NbSi2 (space group P6222, #180), freestanding 0.66 nm thick membrane with (0001) surface orientation, made, 3 atomic layers
functional: PBEsol on rescaled r2SCAN geometries
remark: not checked against measurements
excess energy over the bulk crystal (0 K): 0.687 eV/atom
excess energy per nominal surface area (0 K): 2.50 J/m²

Nb (space group Im-3m, #229), freestanding 1.88 nm thick membrane with (110) surface orientation, made, 8 atomic layers
functional: PBEsol on rescaled r2SCAN geometries
remark: not checked against measurements
excess energy over the bulk crystal (0 K): 0.273 eV/atom
excess energy per nominal surface area (0 K): 2.29 J/m²

WSi2 (space group I4/mmm, #139), freestanding 0.45 nm thick membrane with (110) surface orientation, made, 2 atomic layers
functional: PBEsol on rescaled r2SCAN geometries
remark: not checked against measurements
excess energy over the bulk crystal (0 K): 0.923 eV/atom
excess energy per nominal surface area (0 K): 2.51 J/m²

TaN (space group P-6m2, #187), free-standing wire, 0.92 nm across and running along [2-1-10],, 18 atoms per repeat, as Ta9N9
functional: RPBE on rescaled r2SCAN geometries
remark: not checked against measurements
excess energy over the bulk crystal (0 K): 0.835 eV/atom
excess energy per nominal surface area (0 K): 2.80 J/m²

RuAl (space group Pm-3m), free-standing 0.8 nm diameter [110] nanowire, 16 atoms per repeat, as Al8Ru8
functional: RPBE on rescaled r2SCAN geometries
remark: not checked against measurements
excess energy over the bulk crystal (0 K): 1.031 eV/atom
excess energy per nominal surface area (0 K): 2.43 J/m²

Au (space group Fm-3m, #225), freestanding 1.17 nm thick membrane with (110) surface orientation, made, 8 atomic layers
functional: PBEsol on rescaled r2SCAN geometries
remark: not checked against measurements
excess energy over the bulk crystal (0 K): 0.227 eV/atom
excess energy per nominal surface area (0 K): 1.23 J/m²

IrAl (space group Pm-3m, #221), free-standing wire, 0.96 nm across and running along [100],, 16 atoms per repeat, as Al8Ir8
functional: DFT-r2SCAN
remark: not checked against measurements
excess energy over the bulk crystal (0 K): 0.885 eV/atom
excess energy per nominal surface area (0 K): 2.52 J/m²

TiAl (space group P4/mmm, #123), free-standing wire, 0.45 nm across and running along [001],, indices of the four-atom cell, 4 atoms per repeat, as Al2Ti2
functional: RPBE on rescaled r2SCAN geometries
remark: not checked against measurements
excess energy over the bulk crystal (0 K): 1.616 eV/atom
excess energy per nominal surface area (0 K): 1.77 J/m²

Mo (space group Im-3m, #229), free-standing wire, 1.69 nm across and running along [100],, 45 atoms per repeat
functional: RPBE on rescaled r2SCAN geometries
remark: not checked against measurements
excess energy over the bulk crystal (0 K): 0.670 eV/atom
excess energy per nominal surface area (0 K): 2.85 J/m²

Al3Sc (space group Pm-3m, #221), free-standing wire, 0.95 nm across and running along [110],, 24 atoms per repeat, as Al18Sc6
functional: DFT-r2SCAN
remark: not checked against measurements
excess energy over the bulk crystal (0 K): 0.702 eV/atom
excess energy per nominal surface area (0 K): 1.57 J/m²

Ru (space group P63/mmc, #194), freestanding 2.35 nm thick membrane with (0001) surface orientation, made, 11 atomic layers
functional: PBEsol on rescaled r2SCAN geometries
remark: not checked against measurements
excess energy over the bulk crystal (0 K): 0.216 eV/atom
excess energy per nominal surface area (0 K): 3.03 J/m²

MoSi2 (space group I4/mmm, #139), free-standing wire, 0.47 nm across and running along [110],, 6 atoms per repeat, as Mo2Si4
functional: RPBE on rescaled r2SCAN geometries
remark: not checked against measurements; partly reconstructed from the ideal cut
excess energy over the bulk crystal (0 K): 1.330 eV/atom
excess energy per nominal surface area (0 K): 1.86 J/m²

Rh (space group Fm-3m, #225), freestanding 1.1 nm thick membrane with (111) surface orientation, made, 5 atomic layers
functional: DFT-r2SCAN
remark: not checked against measurements; magnetic here, unlike the bulk, perhaps spuriously
excess energy over the bulk crystal (0 K): 0.347 eV/atom
excess energy per nominal surface area (0 K): 2.22 J/m²

RhSi (space group Pnma, #62), freestanding 0.32 nm thick membrane with (001) surface orientation, made, 4 atomic layers, both faces Si-terminated and cut 0.93 Å above the next Rh layer
functional: DFT-r2SCAN
remark: not checked against measurements; the relaxation wasn't fully converged; magnetic here, unlike the bulk, perhaps spuriously
excess energy over the bulk crystal (0 K): 1.211 eV/atom
excess energy per nominal surface area (0 K): 2.26 J/m²

CoSi2 (space group Fm-3m, #225), freestanding 0.61 nm thick membrane with (111) surface orientation, made, 6 atomic layers, both faces Si-terminated and cut 0.77 Å above the next Co layer
functional: PBEsol on rescaled r2SCAN geometries
remark: not checked against measurements
excess energy over the bulk crystal (0 K): 0.420 eV/atom
excess energy per nominal surface area (0 K): 1.65 J/m²

Al3Ti (space group I4/mmm, #139), free-standing wire, 0.79 nm across and running along [100],, D022 structure, 12 atoms per repeat, as Al9Ti3
functional: RPBE on rescaled r2SCAN geometries
remark: not checked against measurements
excess energy over the bulk crystal (0 K): 0.933 eV/atom
excess energy per nominal surface area (0 K): 1.84 J/m²